Simulation summary

| crystal | case | theory | remark | result |
|---|---|---|---|---|
| HfO2 on Si(110) with an interfacial SiO2 layer | interstitial H (charge +1; 1.5 Å into the amorphous SiO2 from the Si/SiO2 interface at the channel's lower face; nearest its centre are H at 0.0 Å, O at 1.0 Å and O at 2.0 Å) in a stack | PBEsol on HSE06 geometries | atoms' shifts narrowly missed their lab check; one small model of the interface | initial-state O 1s binding-energy shift caused by the defect (one atom 1.0 Å from the defect's centre) 2.75 eV; initial-state O 1s binding-energy shift caused by the defect (one atom 2.0 Å from the defect's centre) 0.83 eV; initial-state Si 2p binding-energy shift caused by the defect (one atom 2.3 Å from the defect's centre) 1.00 eV; initial-state Si 2p binding-energy shift caused by the defect (one atom 2.4 Å from the defect's centre) 0.84 eV; initial-state O 1s binding-energy shift caused by the defect (one atom 2.7 Å from the defect's centre) 0.63 eV; initial-state O 1s binding-energy shift caused by the defect (one atom 2.8 Å from the defect's centre) 0.40 eV |
| monoclinic HfO2(010) between Mo(110) electrodes with 5.6 more O per nm² | interstitial H (1.6 Å into the monoclinic HfO2(010) from the electrode's outer plane; nearest its centre are H at 0.0 Å, Mo at 1.8 Å and Hf at 2.0 Å) in a stack | PBEsol on r2SCAN geometries | atoms' shifts narrowly missed their lab check; one small model of the interface | initial-state O 1s binding-energy shift caused by the defect (one atom 2.7 Å from the defect's centre, the higher in value of 2 sorts there) 0.00 eV; initial-state Mo 3d binding-energy shift caused by the defect (one atom 2.8 Å from the defect's centre) 0.01 eV; initial-state Mo 3d binding-energy shift caused by the defect (one atom 2.9 Å from the defect's centre) -0.21 eV; initial-state Hf 4f binding-energy shift caused by the defect (one atom 3.3 Å from the defect's centre) -0.05 eV; initial-state O 1s binding-energy shift caused by the defect (mean over 2 atoms 3.4 Å from the defect's centre) -0.05 eV; initial-state Mo 3d binding-energy shift caused by the defect (one atom 3.4 Å from the defect's centre) 0.08 eV |
| amorphous SiO2 with a monoclinic HfO2(001) overlayer | O vacancy (charge +2; 3.4 Å into the monoclinic HfO2 from the interface; nearest its centre are O at 0.3 Å, Hf at 2.0 Å and Hf at 2.1 Å) in a stack | PBEsol on HSE06 geometries | atoms' shifts narrowly missed their lab check; one small model of the interface; atoms move off their sites; the defect has rebonded away from its first site | initial-state O 1s binding-energy shift caused by the defect (one atom 2.6 Å from the defect's centre, the higher in value of 2 sorts there) 0.50 eV; initial-state O 1s binding-energy shift caused by the defect (one atom 2.8 Å from the defect's centre) 0.46 eV; initial-state O 1s binding-energy shift caused by the defect (one atom 2.9 Å from the defect's centre, the lower in value of 2 sorts there) 0.35 eV; initial-state O 1s binding-energy shift caused by the defect (mean over 2 atoms 2.9 Å from the defect's centre, the higher in value of 2 sorts there) 0.42 eV; initial-state O 1s binding-energy shift caused by the defect (one atom 3.0 Å from the defect's centre) 0.93 eV; initial-state O 1s binding-energy shift caused by the defect (one atom 3.3 Å from the defect's centre, the lower in value of 2 sorts there) 0.34 eV |
| SiO2-on-Si(001) system compressed by 1.5% along both in-plane axes | interstitial H (charge +1; 4.8 Å into the amorphous SiO2 from the interface; nearest its centre are H at 0.0 Å, O at 1.0 Å and O at 1.4 Å) in a stack | PBEsol on HSE06 geometries | atoms' shifts narrowly missed their lab check; one small model of the interface | initial-state O 1s binding-energy shift caused by the defect (one atom 3.3 Å from the defect's centre) 1.06 eV; initial-state O 1s binding-energy shift caused by the defect (mean over 3 atoms 3.4 Å from the defect's centre) 0.93 eV |
| non-crystalline ZrO2 layer over a non-crystalline Al2O3 underlayer | O vacancy (charge +2; 0.1 Å into the amorphous Al2O3 from the interface; nearest its centre are O at 0.3 Å, Al at 1.8 Å and Zr at 2.2 Å) in a stack | PBEsol on HSE06 geometries | atoms' shifts narrowly missed their lab check; one small model of the interface; includes a wider rearrangement of the stack; atoms move off their sites; the defect has rebonded away from its first site | initial-state O 1s binding-energy shift caused by the defect (one atom 0.3 Å from the defect's centre) 1.02 eV; initial-state Al 2p binding-energy shift caused by the defect (one atom 1.8 Å from the defect's centre) 0.61 eV; initial-state Zr 3d binding-energy shift caused by the defect (mean over 2 atoms 2.2 Å from the defect's centre) 0.44 eV; initial-state O 1s binding-energy shift caused by the defect (one atom 2.6 Å from the defect's centre) 0.54 eV; initial-state O 1s binding-energy shift caused by the defect (one atom 2.8 Å from the defect's centre) 0.66 eV; initial-state O 1s binding-energy shift caused by the defect (one atom 2.9 Å from the defect's centre, the 3rd highest in value of 3 sorts there) 0.28 eV |
| non-crystalline Al2O3 layer over a non-crystalline InGa3Zn2O8 underlayer | interstitial H (charge +1; 1.6 Å into the amorphous InGa3Zn2O8 from the interface; nearest its centre are H at 0.0 Å, O at 1.0 Å and O at 1.6 Å) in a stack | PBEsol on HSE06 geometries | atoms' shifts narrowly missed their lab check; one small model of the interface | initial-state O 1s binding-energy shift caused by the defect (one atom 1.0 Å from the defect's centre) 1.08 eV; initial-state O 1s binding-energy shift caused by the defect (one atom 1.6 Å from the defect's centre) 0.56 eV; initial-state Al 2p binding-energy shift caused by the defect (one atom 2.2 Å from the defect's centre) 0.27 eV; initial-state Ga 2p binding-energy shift caused by the defect (one atom 2.3 Å from the defect's centre) 0.40 eV; initial-state Zn 2p binding-energy shift caused by the defect (one atom 2.4 Å from the defect's centre) 0.29 eV; initial-state O 1s binding-energy shift caused by the defect (one atom 2.4 Å from the defect's centre) 0.16 eV |
| HfO2/SiO2/Si0.5Ge0.5(001) (channel strained to Si) | Si dangling bond (backed by one Ge, one O and one Si) (charge -1; at the Si0.5Ge0.5/SiO2 interface at the channel's lower face; nearest its centre are Si at 0.0 Å, O at 1.7 Å and Si at 2.4 Å) in a stack | PBEsol on HSE06 geometries | atoms' shifts narrowly missed their lab check; one small model of the interface; the alloy is an ordered stand-in | initial-state O 1s binding-energy shift caused by the defect (one atom 4.2 Å from the defect's centre) -0.15 eV; initial-state Ge 2p binding-energy shift caused by the defect (one atom 4.3 Å from the defect's centre) -0.27 eV; initial-state O 1s binding-energy shift caused by the defect (mean over 2 atoms 4.3 Å from the defect's centre) -0.23 eV |
| metal-insulator-metal stack (amorphous HfO2, TaN(001) electrodes, O excess of 4.8 atoms/nm²) | interstitial N (1.6 Å into the amorphous HfO2 from the electrode's outer plane; nearest its centre are N at 0.0 Å, Ta at 1.9 Å and Ta at 2.0 Å) in a stack | PBEsol on r2SCAN geometries | atoms' shifts narrowly missed their lab check; one small model of the interface; the stack has a lower, rebuilt form; includes a wider rearrangement of the stack | initial-state O 1s binding-energy shift caused by the defect (one atom 3.5 Å from the defect's centre) -0.12 eV; initial-state Ta 4f binding-energy shift caused by the defect (one atom 3.6 Å from the defect's centre) -0.07 eV; initial-state N 1s binding-energy shift caused by the defect (one atom 3.6 Å from the defect's centre) 0.00 eV |
| o-Hf0.5Zr0.5O2(100) on a-SiO2 | O vacancy with added H (charge +1; 0.8 Å into the orthorhombic Hf0.5Zr0.5O2 from the interface; nearest its centre are H at 0.0 Å, Zr at 2.0 Å and Hf at 2.0 Å) in a stack | PBEsol on HSE06 geometries | atoms' shifts narrowly missed their lab check; one small model of the interface; the alloy is an ordered stand-in | initial-state O 1s binding-energy shift caused by the defect (one atom 2.8 Å from the defect's centre) 0.32 eV; initial-state O 1s binding-energy shift caused by the defect (one atom 3.0 Å from the defect's centre, the lower in value of 2 sorts there) 0.17 eV; initial-state O 1s binding-energy shift caused by the defect (mean over 2 atoms 3.0 Å from the defect's centre, the higher in value of 2 sorts there) 0.35 eV; initial-state Si 2p binding-energy shift caused by the defect (one atom 3.0 Å from the defect's centre) 0.30 eV; initial-state Si 2p binding-energy shift caused by the defect (one atom 3.1 Å from the defect's centre) 0.24 eV; initial-state O 1s binding-energy shift caused by the defect (one atom 3.1 Å from the defect's centre) 0.28 eV |
| amorphous Al2O3 on amorphous InGaZn4O7 | N on O's site with added H (charge +5; spin moment 1 μB; 6.7 Å into the amorphous InGaZn4O7 from the interface; nearest its centre are H at 1.0 Å, N at 1.0 Å and O at 1.6 Å) in a stack | PBEsol on HSE06 geometries | atoms' shifts narrowly missed their lab check; one small model of the interface; includes a wider rearrangement of the stack; an unsure alignment; atoms move off their sites | initial-state O 1s binding-energy shift caused by the defect (one atom 2.9 Å from the defect's centre) 0.31 eV; initial-state In 3d binding-energy shift caused by the defect (one atom 3.1 Å from the defect's centre) 0.78 eV; initial-state Zn 2p binding-energy shift caused by the defect (one atom 3.2 Å from the defect's centre) 1.21 eV; initial-state Zn 2p binding-energy shift caused by the defect (one atom 3.3 Å from the defect's centre) 0.90 eV; initial-state Zn 2p binding-energy shift caused by the defect (one atom 3.4 Å from the defect's centre) 1.48 eV; initial-state Zn 2p binding-energy shift caused by the defect (one atom 3.5 Å from the defect's centre) 0.67 eV |
| non-crystalline SiO2 layer over a non-crystalline InGaZnO4 underlayer | Ga vacancy with added H (charge -2; 3.0 Å into the amorphous InGaZnO4 from the interface; nearest its centre are H at 0.7 Å, O at 1.4 Å and O at 1.5 Å) in a stack | PBEsol on HSE06 geometries | atoms' shifts narrowly missed their lab check; one small model of the interface; includes a wider rearrangement of the stack | initial-state O 1s binding-energy shift caused by the defect (one atom 3.2 Å from the defect's centre, the higher in value of 2 sorts there) 0.58 eV; initial-state O 1s binding-energy shift caused by the defect (one atom 3.4 Å from the defect's centre) -0.59 eV; initial-state O 1s binding-energy shift caused by the defect (one atom 3.5 Å from the defect's centre) -0.34 eV; initial-state Ga 2p binding-energy shift caused by the defect (one atom 3.5 Å from the defect's centre) -0.55 eV; initial-state O 1s binding-energy shift caused by the defect (one atom 3.6 Å from the defect's centre) -0.99 eV; initial-state Ga 2p binding-energy shift caused by the defect (one atom 3.8 Å from the defect's centre) -0.48 eV |
| Al2O3 film on a cation-terminated (001) In0.5Ga0.5As substrate | O vacancy (charge +2; 0.8 Å into the amorphous Al2O3 from the interface; nearest its centre are In at 2.5 Å, Al at 2.9 Å and O at 2.9 Å) in a stack | PBEsol on HSE06 geometries | atoms' shifts narrowly missed their lab check; one small model of the interface; the alloy is an ordered stand-in; atoms move off their sites | initial-state O 1s binding-energy shift caused by the defect (one atom 3.3 Å from the defect's centre) 0.42 eV; initial-state O 1s binding-energy shift caused by the defect (one atom 3.4 Å from the defect's centre) 0.56 eV; initial-state O 1s binding-energy shift caused by the defect (one atom 3.7 Å from the defect's centre) 0.50 eV; initial-state As 3d binding-energy shift caused by the defect (one atom 3.7 Å from the defect's centre) 0.50 eV; initial-state As 3d binding-energy shift caused by the defect (one atom 3.8 Å from the defect's centre) 0.52 eV; initial-state Al 2p binding-energy shift caused by the defect (one atom 3.9 Å from the defect's centre) 0.88 eV |